Calculated properties

Crystal & System & Method & Remark & Result \\
\hline
tetragonal (P42/nmc) ZrO2 with Zn on 6.25% of the cation sites and W on 6.25% of the cation sites & stress-free, one quasi-random Zr28Zn2W2O64 cell & DFT-HSE06 & not checked against measurements; the tetragonal cell is distorted, and is tetragonal only on average & theoretical VBM–CBM gap (counting any defect levels) 4.5 eV \\
the 180° domain wall on (100) in polar orthorhombic (Pca21) ZrO2 & with the tetragonal pattern kept and the polar layers in register, strained across the polar axis by -3% along a and 0% along b & r2SCAN+rVV10 & not checked against measurements & theoretical VBM–CBM gap (of a single domain, on the supercell's k-mesh) 4.4 eV; theoretical VBM–CBM gap (with the walls, on the supercell's k-mesh) 4.2 eV; VBM shift relative to a single domain 0.05 eV; ΔE$_{CBM}$ (vs. single domain) -0.16 eV \\